{"formula": "Y5Ru4Ni (110)", "sg": "P4/mmm", "case": "slab thickness = 4.8 Å", "xc": "r2SCAN", "computed VBM–CBM gap [eV]": 0.00}
{"formula": "CrPt5P", "sg": "P4/mmm", "case": "V(Cr)^{0}, supercell of 28 atoms", "xc": "PBEsol+DMFT", "largest paramagnetic-state d-shell local moment at long times [μ_B]": 3.569, "max. instantaneous d moment [μ_B]": 3.796}
{"formula": "In3AlGa3P2As5", "sg": "Cm", "xc": "LDA", "V/N [Å^3/atom]": 23.7}
{"formula": "HfZrGa2", "sg": "I-4m2", "case": "(100) surface, 9.6 Å film", "xc": "r2SCAN", "workfunction [eV]": 3.95}
{"formula": "ordered Mg0.5Zn0.5S", "sg": "Pmn21", "xc": "PBEsol", "computed VBM–CBM gap [eV]": 2.64}
{"formula": "Hf2Ru (101)", "sg": "P4/mmm", "case": "slab thickness = 12.3 Å", "xc": "r2SCAN+SOC", "remark": "doubtful: it includes the strain energy of another functional's geometry", "surface energy [J/m2]": 2.41}
{"formula": "Y3NiCu2Al3", "sg": "P31m", "case": "V(Al)^{0}, supercell of 27 atoms", "xc": "PBEsol", "electronic density of states near the Fermi level (within about 0.4 eV) [states/eV per atom]": 0.739}
{"formula": "BiSF", "sg": "P3m1", "case": "atomically thin sheet, layer count 2", "xc": "mBEEF", "remark": "doubtful", "ionisation energy [eV]": 7.49}
{"formula": "SrIn5", "sg": "P6/mmm", "case": "V(Sr)^{0}, 36-site supercell, μ_Sr at the Sr-rich limit", "xc": "HSE06", "remark": "doubtful: it includes the strain energy of another functional's geometry", "E_f [eV]": 2.08}
{"formula": "Cs2MnF5", "sg": "P4/mmm", "case": "Mg(Mn), 1-in-4 replacement", "xc": "HSE06", "remark": "not the ground state", "substitution energy [eV]": -0.76}
{"formula": "Y5SbBi4", "sg": "Immm", "case": "V(Bi)^{0} (site 2 of 2), supercell size: 30 atoms, reference: pure elements", "xc": "LDA", "remark": "doubtful: it includes the strain energy of another functional's geometry", "E_f [eV]": 3.37}
{"formula": "In4Se3S", "sg": "P63mc", "case": "Cl substituting for S, 1 in 6", "xc": "HSE06+D3(BJ)", "remark": "doubtful: it includes the strain energy of another functional's geometry", "substitution energy [eV]": 1.13}
{"formula": "TlAuSe", "sg": "C2/m", "case": "Cl(Se), 1-in-12 replacement", "xc": "HSE06", "remark": "doubtful: the average over energy may be far from the value at the Fermi level itself, and can even change the other way", "electronic density of states near the Fermi level (within about 0.4 eV) [states/eV per atom]": 0.100}
{"formula": "Ga2AlNAs2", "sg": "Cm", "case": "(010) surface, 5.6 Å film", "xc": "HSE06", "CBM depth below vacuum [eV]": 4.28}
{"formula": "Ge5S2Se2Te (010)", "sg": "Cm", "case": "slab thickness = 3.9 Å", "xc": "HSE06", "ionisation energy [eV]": 5.25}
{"formula": "CsSrCl3", "sg": "P4/mbm", "case": "(100) surface, 7.8 Å film", "xc": "HSE12s", "ionisation energy [eV]": 7.80}
{"formula": "ordered Sr0.5Ca0.5O2 (010)", "sg": "C2/m", "case": "slab thickness = 7.1 Å", "xc": "r2SCAN+D4", "surface energy [J/m2]": 0.79}
{"formula": "VTa2NbC4", "sg": "R3m", "case": "v(Nb)^{0}, supercell size: 32 atoms, reference: pure elements", "xc": "HSE06", "remark": "doubtful: it includes the strain energy of another functional's geometry", "E_f [eV]": 4.86}
{"formula": "Mg3Y4Ga", "sg": "P4/mmm", "case": "Ag substituting for Mg (next to 6 Mg and 8 Y), 1 in 12", "xc": "HSE06", "substitution energy [eV]": -0.25}
{"formula": "MoPd4", "sg": "I4/m", "case": "V(Pd)^{0}, supercell of 30 atoms", "xc": "PBEsol", "electronic density of states near the Fermi level (within about 0.4 eV) [states/eV per atom]": 0.791}
{"formula": "Ti3CoS6 (11-20)", "sg": "R-3", "case": "slab thickness = 5.7 Å", "xc": "PBEsol", "workfunction [eV]": 5.29}
{"formula": "Hf5TiRh4", "sg": "P4/mmm", "case": "(101) surface, 9.6 Å film", "xc": "MVS", "workfunction [eV]": 4.09}
{"formula": "Hf2Zr2S5Te3", "sg": "Pm", "case": "sheet, 1 layer", "xc": "rev-vdW-DF2", "electronic density of states near the Fermi level (within about 0.2 eV) [states/eV per atom]": 0.101}
{"formula": "Hf2WTiC4", "sg": "R3m", "case": "Se(C) (next to 3 Hf and 3 W), 1-in-16 replacement", "xc": "HSE06", "electronic density of states near the Fermi level (within about 0.4 eV) [states/eV per atom]": 0.177}
{"formula": "TaNbAsP (010)", "sg": "Cm", "case": "slab thickness = 5.1 Å", "xc": "PET-OMAD-S (machine-learned potential)", "surface energy [J/m2]": 2.64}
{"formula": "Y2Pt3AlSi4", "sg": "P-4m2", "case": "V(Pt)^{0} (4-fold site), supercell of 30 atoms", "xc": "PBEsol", "electronic density of states near the Fermi level (within about 0.4 eV) [states/eV per atom]": 0.309}
{"formula": "Mo4Se7S", "sg": "R3m", "case": "As substituting for Se (site 3 of 3), 1 in 14", "xc": "r2SCAN+D3(BJ)", "computed largest energy gap near the Fermi level [eV]": 0.490, "computed energy separation between the highest filled and lowest empty states [eV]": 0.000}
{"formula": "In2GaAs3 (100)", "sg": "Cmc21", "case": "slab thickness = 12.3 Å", "xc": "PET-OMat-S (machine-learned potential)", "surface energy [J/m2]": 0.40}
{"formula": "HfSeTe (100)", "sg": "F-43m", "case": "slab thickness = 9.7 Å", "xc": "r2SCAN", "ionisation energy [eV]": 5.13}
{"formula": "Ta2Ni3Ge (10-10)", "sg": "P63/mmc", "case": "slab thickness = 8.4 Å", "xc": "HSE06", "workfunction [eV]": 4.35}
{"formula": "Zn3S2Te", "sg": "P63mc", "xc": "HSE06", "unit-cell edge length a [Å]": 4.006, "lattice parameter c [Å]": 19.69, "density [g/cc]": 4.705, "mean nearest-neighbor separation [Å]": 2.392, "minimum atomic pair distance r_min [Å]": 2.330}
{"formula": "Pb5CdS6", "sg": "P-3m1", "xc": "HSE06", "computed minimum direct energy gap [eV]": 1.024, "hole effective mass mh* harmonically averaged over directions [m_e]": 0.218}